First-principles data

At the r2SCAN+rVV10 level, wurtzite ZnS containing 25 at.% magnesium relative to total cations (cell and ions relaxed to zero stress, one Zn36Mg12S48 SQS cell, single ferroelectric domain) shows a clamped-ion piezoelectric constant e33 of -0.63 C/m2, an e33 (internal-strain contribution) of 0.97 C/m2 and a clamped-ion elastic stiffness constant c33 of 170 GPa.
According to r2SCAN+rVV10, wurtzite AlN with Mg on 25% of the cation sites and Hf on 25% of the cation sites, with the dopants filling whole columns along c (stress-free, Al24Mg12Hf12N48 cell, single domain) has a clamped-ion piezoelectric constant e33 of -0.33 C/m2, an e33 (internal-strain contribution) of 3.34 C/m2 and a clamped-ion elastic stiffness constant c33 of 371 GPa.
At the r2SCAN+rVV10 level, polar o-ZrO2 co-doped with cation-site Y (6.25%) and anion-site Cl (3.12%) (σ = 0, Zr30Y2O62Cl2 SQS (one configuration), monodomain, direction 1 = longest axis, direction 3 = +P defined from the fluorite structure) shows a clamped-ion piezoelectric constant e33 of 0.60 C/m2, an e33 (internal-strain contribution) of -2.56 C/m2 and a clamped-ion elastic stiffness constant c33 of 400 GPa.
According to r2SCAN+rVV10, polar o-ZrO2 co-doped with cation-site Al (6.25%) and anion-site H (3.12%) (σ = 0, Zr30Al2O62H2 SQS (one configuration), monodomain, direction 1 = longest axis, direction 3 = +P defined from the fluorite structure) has a clamped-ion piezoelectric constant e33 of 0.61 C/m2, an e33 (internal-strain contribution) of -2.59 C/m2 and a clamped-ion elastic stiffness constant c33 of 417 GPa.
At the r2SCAN+rVV10 level, polar orthorhombic (Pca21) Hf0.5Zr0.5O2 with Gd on 6.25% of the cation sites, Ti on 3.12% of the cation sites and compensating vacancies on 1.56% of the O sites (stress-free, one quasi-random Zr15Hf14Gd2TiO63 cell, single domain, axis 1 the long one and 3 along the polarization as counted from fluorite) (remark: functionals disagree widely) shows a clamped-ion piezoelectric constant e33 of 0.59 C/m2 and an e33 (internal-strain contribution) of -1.80 C/m2.
At the r2SCAN+rVV10 level, Nd-doped polar orthorhombic HfO2 (Pca2₁) with Nd on 6.25% of cation sites and charge-compensating vacancies on 1.56% of O sites (single-domain (001) epitaxial film at 0% in-plane biaxial strain, single Hf30Nd2O63 SQS, 1 ∥ long axis, 3 ∥ polarization defined relative to the fluorite phase) shows a clamped-ion piezoelectric constant e33 of 0.58 C/m2, an e33 (internal-strain contribution) of -2.07 C/m2 and a clamped-ion elastic stiffness constant c33 of 439 GPa.
According to r2SCAN+rVV10, polar orthorhombic Hf0.25Zr0.75O2 (space group 29) with a cation-site Ti fraction of 6.25% (σ = 0, Zr23Hf7Ti2O64 SQS (one configuration), monodomain, direction 1 = longest axis, direction 3 = +P defined from the fluorite structure) has a clamped-ion piezoelectric constant e33 of 0.66 C/m2, an e33 (internal-strain contribution) of -2.61 C/m2 and a clamped-ion elastic stiffness constant c33 of 433 GPa.